First-principles data

Crystal	System	Theory	Remark	Result
gallium zinc oxide (amorphous, 2 Ga per 1 Zn)	Zn atom (bonded to 4 O at 1.89 to 2.41 Å), defect-free, quenched sample 7	DFT (r2SCAN)	such values missed their lab check; a learned potential made the glass	⁶⁷Zn quadrupolar coupling constant C_Q 34.8 MHz; η (EFG) 0.74
amorphous In-Ga-Zn oxide (In:Ga:Zn = 2:1:3)	Zn atom (neighbours O at 1.95, 1.96 and 2.00 Å; H at 1.66 Å; nearest metal Zn at 2.76 Å; 1.66 Å from the defect) at an O vacancy holding one H (charge +1; as H on metal; the missing O was bonded to 1 Ga and 3 Zn; nearest metals Zn at 1.8 Å, Zn at 2.0 Å, Zn at 2.3 Å, Ga at 2.9 Å and Zn at 3.4 Å)	LAK on r2SCAN geometries	such values missed their lab check; a learned potential made the glass	⁶⁷Zn quadrupolar coupling constant C_Q 9.3 MHz; η (EFG) 0.68
amorphous In-Zn oxide (In:Zn = 1:3)	Zn atom (bonded to 5 O; 3.81 Å from the defect) at interstitial H (charge -1; as H on metal; nearest metals Zn at 1.6 Å, In at 1.9 Å, Zn at 2.7 Å, Zn at 3.0 Å and Zn at 3.1 Å)	HSE06 on r2SCAN geometries	such values missed their lab check; a learned potential made the glass; usually not the lowest form at this charge	⁶⁷Zn quadrupolar coupling constant C_Q 7.0 MHz
reduced-density amorphous InGaZnO$_{4}$ (ρ = 4.75 g cm⁻³)	Zn atom (bonded to 4 O; 2.43 Å from the defect) at an O vacancy holding one H (charge -1; as H on metal; the missing O was bonded to 2 In, 1 Ga and 1 Zn; nearest metals In at 1.7 Å, Ga at 2.0 Å, In at 2.4 Å, Zn at 2.7 Å and Zn at 3.4 Å)	DFT (r2SCAN)	such values missed their lab check; a learned potential made the glass; it may ionize in a larger cell; metals trap two of the electrons, and in HSE06 such forms are almost never as stable as charge +1	⁶⁷Zn quadrupolar coupling constant C_Q 25.5 MHz; η (EFG) 0.70
gallium zinc oxide (amorphous, 1 Ga per 5 Zn)	Zn atom (bonded to 4 O at 1.93 to 2.16 Å), defect-free, quenched sample 3	HSE06 on r2SCAN geometries	such values missed their lab check; a learned potential made the glass	⁶⁷Zn quadrupolar coupling constant C_Q 30.7 MHz
gallium zinc oxide (amorphous, 1 Ga per 2 Zn)	Zn atom (neighbours O at 1.96, 1.99, 2.04 and 2.17 Å; nearest metal Zn at 3.00 Å; 2.27 Å from the defect) at interstitial H (charge +1; as a hydroxyl; nearest metals Zn at 2.3 Å, Zn at 2.5 Å, Ga at 2.6 Å, Zn at 2.8 Å and Zn at 2.9 Å)	HSE06 on r2SCAN geometries	such values missed their lab check; a learned potential made the glass	⁶⁷Zn quadrupolar coupling constant C_Q 23.5 MHz; η (EFG) 0.43
indium zinc oxide (amorphous, 1 In per 1 Zn)	Zn atom (bonded to 4 O at 1.96 to 2.00 Å) (the lower in coupling of 2 such), defect-free, quenched sample 6	HSE06 on r2SCAN geometries	such values missed their lab check; a learned potential made the glass	⁶⁷Zn quadrupolar coupling constant C_Q 19.3 MHz
gallium zinc oxide (amorphous, 5 Ga per 1 Zn)	Zn atom (bonded to 4 O; to 5 O without the defect; 2.11 Å from the defect) at an O vacancy (charge +2; the missing O was bonded to 2 Ga and 1 Zn; nearest metals Zn at 2.1 Å, Ga at 2.4 Å, Ga at 2.6 Å, Ga at 2.9 Å and Ga at 3.2 Å)	DFT (r2SCAN)	such values missed their lab check; a learned potential made the glass	⁶⁷Zn quadrupolar coupling constant C_Q 25.4 MHz; η (EFG) 0.15
indium zinc oxide (amorphous, 1 In per 2 Zn)	Zn atom (bonded to 5 O; to 4 O without the defect; 2.62 Å from the defect) at interstitial H (charge -1; as a hydroxyl; nearest metals Zn at 2.2 Å, Zn at 2.5 Å, Zn at 2.6 Å, In at 2.8 Å and In at 2.9 Å)	HSE06 on r2SCAN geometries	such values missed their lab check; a learned potential made the glass; it may ionize in a larger cell; metals trap two of the electrons, and in HSE06 such forms are almost never as stable as charge +1	⁶⁷Zn quadrupolar coupling constant C_Q 16.0 MHz
amorphous In-Ga-Zn oxide (In:Ga:Zn = 5:1:6)	Zn atom (bonded to 4 O at 1.94 to 1.99 Å) (the higher in coupling of 2 such), defect-free, quenched sample 7	HSE06 on r2SCAN geometries	such values missed their lab check; a learned potential made the glass	⁶⁷Zn quadrupolar coupling constant C_Q 20.7 MHz
indium zinc oxide (amorphous, 1 In per 5 Zn)	Zn atom (bonded to 4 O; 3.93 Å from the defect) at an O vacancy (charge 0; the missing O was bonded to 1 In and 3 Zn; nearest metals Zn at 1.3 Å, Zn at 1.5 Å, Zn at 2.1 Å, In at 2.6 Å and In at 3.4 Å)	HSE06 on r2SCAN geometries	such values missed their lab check; a learned potential made the glass; includes a lasting rearrangement of the glass	⁶⁷Zn quadrupolar coupling constant C_Q -12.9 MHz
amorphous In-Zn oxide (In:Zn = 2:1)	Zn atom (bonded to 4 O; to 5 O without the defect; 2.45 Å from the defect) at interstitial H (charge -1; as H on metal; nearest metals Zn at 1.7 Å, In at 2.0 Å, Zn at 2.5 Å, In at 3.1 Å and In at 3.3 Å)	HSE06 on r2SCAN geometries	such values missed their lab check; a learned potential made the glass; usually not the lowest form at this charge; includes a lasting rearrangement of the glass	⁶⁷Zn quadrupolar coupling constant C_Q -34.6 MHz
amorphous Ga-Zn oxide (Ga:Zn = 1:1)	Zn atom (with a share of the trapped electrons; neighbours O at 1.94, 2.01 and 2.16 Å; nearest metal Ga at 2.53 Å; 1.73 Å from the defect) at an O vacancy with one H 2.5 Å away (charge -1; as H on metal; the missing O was bonded to 1 Ga and 2 Zn; the metals nearest to the vacant site are Ga at 1.6 Å, Zn at 1.7 Å, Zn at 2.2 Å, Ga at 2.9 Å and Ga at 3.3 Å)	HSE06 on r2SCAN geometries	such values missed their lab check; a learned potential made the glass; metals trap two of the electrons; the sign means little, as η is near 1	⁶⁷Zn quadrupolar coupling constant C_Q 24.0 MHz; η (EFG) 0.93
amorphous In-Ga-Zn oxide (In:Ga:Zn = 2:3:1)	Zn atom (bonded to 6 O; to 5 O without the defect; 2.17 Å from the defect) at interstitial H (charge -1; as a hydroxyl; nearest metals Zn at 2.2 Å, In at 2.4 Å, In at 2.6 Å, In at 2.8 Å and Ga at 3.3 Å)	DFT (r2SCAN)	such values missed their lab check; a learned potential made the glass; metals trap two of the electrons, and in HSE06 such forms are almost never as stable as charge +1	⁶⁷Zn quadrupolar coupling constant C_Q 3.9 MHz; η (EFG) 0.75
a-InGaZnO (In:Ga:Zn = 2:1:2)	Zn atom (bonded to 4 O at 1.96 to 2.12 Å), defect-free, quenched sample 7	DFT (r2SCAN)	such values missed their lab check; a learned potential made the glass	⁶⁷Zn quadrupolar coupling constant C_Q -18.6 MHz; η (EFG) 0.87
a-InGaZnO (In:Ga:Zn = 3:2:1)	Zn atom (neighbours O at 1.97, 1.99 and 2.00 Å; H at 1.71 Å; nearest metal Ga at 3.06 Å; 1.71 Å from the defect) at interstitial H (charge -1; as H on metal; nearest metals Zn at 1.7 Å, In at 1.8 Å, In at 2.6 Å, In at 3.3 Å and Ga at 3.7 Å)	HSE06 on r2SCAN geometries	such values missed their lab check; a learned potential made the glass; usually not the lowest form at this charge; the sign means little, as η is near 1	⁶⁷Zn quadrupolar coupling constant C_Q -9.8 MHz; η (EFG) 0.88